Calculated properties

O vacancy with 2 added H atoms near the amorphous Al2O3/bixbyite In2O3(001) interface, 0.0 Å into the bixbyite In2O3 from interface 1 / r²SCAN (remark: one site in one model; not checked against measurements) / binding energy (positive if bound) relative to 2 free H atoms (charge +2 before and after): 6.07 eV / binding energy (positive if bound) relative to 2 free H atoms (charge 0 before and after): 4.53 eV / binding energy (positive if bound) relative to 2 free H atoms (Fermi level at mid-gap of bixbyite In2O3): 6.07 eV / binding energy (positive if bound) relative to 2 free H atoms (Fermi level at the CBM of bixbyite In2O3): 5.70 eV
gaseous MnH(CO)5, name: pentacarbonylhydridomanganese / ωB97X-D3(BJ) / Hirshfeld charge on the Mn atom: -0.08 e / Hirshfeld charge on the H atom: -0.05 e / least positive Hirshfeld charge on one carbonyl ligand: 0.00 e / most positive Hirshfeld charge on one carbonyl ligand: 0.03 e
α-quartz SiO2(0001) with 9.7 geminal OH groups per nm², etch step (*O)2Si(OH)2 + HF(g) + H2O(g) → (*O)SiF(OH)2 + *OH + H2O(g) (HF breaking the Si-O back bond, with H2O as the proton's relay), 1.44 nm² cell / ωB97M-V//r2SCAN+rVV10 with a CCSD(T) cluster correction (remark: r2SCAN+rVV10 missed its lab check on barriers) / activation barrier (from the adsorbed state): 1.52 eV / transition-state energy (relative to the separated reactants): 0.63 eV / reverse barrier (from the adsorbed products): 0.64 eV
MoOBr4* → MoOBr3* + Br* on the Si-terminated Mo3Si(110) surface / r2SCAN+rVV10//rev-vdW-DF2 (remark: this method puts whole depositions too far uphill) / reaction energy (each species adsorbed separately): -0.71 eV
indium gallium oxide (amorphous, 3 In per 1 Ga), O atom (bonded to 2 In and 1 Ga at 1.82 to 2.19 Å), defect-free, quenched sample 3 / r2SCAN with semicore states (remark: such values missed their lab check; a learned potential made the glass) / quadrupole coupling C_Q of ¹⁷O: 5.01 MHz
an extra Ru atom in amorphous Zr2Al2O7, charge +1, Fermi level at mid-gap, mean over cells' lowest sites / HSE06 on r2SCAN geometries (remark: not checked against measurements; a learned potential made the glass; the glass settled further in some cells) / solution energy (against a free Ru atom): -2.90 eV
low-density amorphous InGaZnO4 (5.24 g/cm³), O atom (bonded to 1 In, 1 Ga and 1 Zn; 3.02 Å from the defect) at an O vacancy (charge +2; the missing O was bonded to 2 In and 1 Ga; nearest metals In at 2.4 Å, Ga at 2.5 Å, In at 2.6 Å, Ga at 3.2 Å and In at 3.4 Å) / r²SCAN (remark: such values missed their lab check; a learned potential made the glass) / quadrupole coupling C_Q of ¹⁷O: 5.38 MHz / field-gradient asymmetry η: 0.18
ion-pair production in the gas phase (e + As(O)H → AsH⁺ + O⁻ + e) / B2GP-PLYP-D3(BJ)//ωB97X-D3(BJ) (remark: not checked against measurements) / thermochemical threshold energy at 0 K: 12.72 eV
H2 adsorbed on Ru(0001) precovered with 5.9 I per nm², 1.02 nm² cell / optB88-vdW//rev-vdW-DF2 (remark: the same calculation in rev-vdW-DF2 missed its lab check on clean surfaces) / adsorption energy (negative if bound): -0.43 eV
adsorbed layer of SiF on Si-terminated NbSi2(10-12), 1.53 nm² cell / rev-vdW-DF2 (remark: not checked against measurements; the surface itself rearranges) / mean formation energy per adsorbate (5.9 per nm², against HF(g), SiH4(g) and H2(g)): -1.69 eV
O-covered Ir(111) (0.25 ML, fcc sites, 2×2), surface Ir atom (bonded to 9 Ir, and to O and C of the adsorbate; 1.3 Å below the adsorbate-free surface's top heavy atom) beside reacted CoCp(CO)2 (split into C6H5CoO (on Ir) and CO (on Ir)), coverage 0.98 per nm² / r2SCAN on r2SCAN+rVV10 geometries (remark: other products may be lower) / Bader charge of Ir (ground state): 0.15 e / Bader charge of Ir (with the core hole, counting its charge): -0.02 e
α-PbO2-type TiO2 with 1 Ba substituted for Ti and 1 O vacancy per 12 formula units, lowest arrangement found, stress-free, space group P1 / r2SCAN+rVV10 (remark: not checked against measurements; the α-PbO2-type cell is probably only metastable; the α-PbO2-type cell is partly reconstructed; the α-PbO2-type cell's phonons weren't tested) / shortest lattice constant: 4.782 Å / middle lattice constant: 4.872 Å / longest lattice constant: 5.545 Å / volume per formula unit: 32.21 Å³ / largest displacement from an ideal site: 0.90 Å